At the r2SCAN+U level, CrP4O12 [C2/c] shows a me* (5° from [001]) of 6.7 m₀ and an effective mass of electrons along the crystallographic b axis of 34 m₀.

According to r2SCAN+U, KMnPO4·H2O [Pmn21] has an electron effective mass along [100] of 0.47 m₀, an electron effective mass along [001] of 0.47 m₀ and an effective mass of electrons along the crystallographic b axis of 0.51 m₀.

According to r2SCAN+rVV10, TcCu2KCl8 [P-1] has an electron effective mass at 4° from [011] of 8.5 m₀, an electron effective mass at 17° from [01−1] of 12 m₀ and an effective mass of electrons at an angle of 6° to the normal of the (100) plane of 20 m₀.

According to r2SCAN+rVV10, Rb2HgSnBr6 [R-3] has an in-plane (ab) electron effective mass of 0.24 m₀ and an electron effective mass along [001] of 0.34 m₀.

According to r2SCAN+U+rVV10, NaTlMnCl4 [P21/m] has an electron effective mass me* at 3° from the (001) normal of 0.89 m₀, an effective mass of electrons along the crystallographic b axis of 1.5 m₀ and an effective mass of electrons at an angle of 3° to the crystallographic a axis of 2.3 m₀.

According to r2SCAN+U, MnFr2F4 [I4/mmm] has an in-plane (ab) electron effective mass of 0.38 m₀ and an electron effective mass along [001] of 0.37 m₀.

At the r2SCAN+U level, Fe10O11 [P-1] shows an electron effective mass at 2° from [10−1] of 37 m₀.

At the r2SCAN+rVV10 level, Ba2SiTe4 [P21/m] shows an effective mass of electrons along the crystallographic b axis of 0.46 m₀, an electron effective mass along [001] of 0.60 m₀ and an electron effective mass m* parallel to the reciprocal axis a* of 5.1 m₀.

At the r2SCAN+rVV10 level, TmDyK2Se4 [P2/m] shows an effective mass of electrons along the crystallographic b axis of 0.46 m₀, an effective mass of electrons at an angle of 3° to the crystallographic a axis of 0.48 m₀ and an electron effective mass me* at 3° from the (001) normal of 0.73 m₀.

According to r2SCAN+rVV10, Ga2TeSeS [Cc] has an effective mass of electrons at an angle of 16° to the crystallographic a axis of 0.28 m₀, an electron effective mass me* at 16° from the (001) normal of 0.30 m₀ and an effective mass of electrons along the crystallographic b axis of 0.56 m₀.

At the DFT (r2SCAN) level, LiP4N7 [Pmn21] shows an electron effective mass along [001] of 0.65 m₀, an electron effective mass along [100] of 3.4 m₀ and an effective mass of electrons along the crystallographic b axis of 4.3 m₀.

At the r2SCAN+U level, Mo2P4O15 [P21] shows an effective mass of electrons along the crystallographic b axis of 26 m₀.

At the DFT (r2SCAN) level, In3AuAg3O8 [P-1] shows an electron effective mass at 8° from [1−10] of 1.2 m₀, an electron effective mass at 13° from [11−1] of 7.9 m₀ and a me* (3° from [001]) of 38 m₀.

At the r2SCAN+rVV10 level, C3H6BrLiN2 [P21/c] shows an effective mass of electrons at an angle of 30° to the normal of the (100) plane of 2.7 m₀, an effective mass of electrons along the crystallographic b axis of 3.8 m₀ and an electron effective mass at 6° from [10−1] of 4.8 m₀.

According to DFT (r2SCAN), Ca2NaAtO6 [P21/c] has an effective mass of electrons along the crystallographic b axis of 0.85 m₀, an effective mass of electrons at an angle of 10° to the normal of the (100) plane of 1.0 m₀ and a me* (10° from [001]) of 1.1 m₀.

At the r2SCAN+U level, WTmSr2O6 [C2/m] shows an effective mass of electrons at an angle of 4° to the normal of the (100) plane of 0.68 m₀ and an electron effective mass perpendicular to that direction of 1.3 m₀.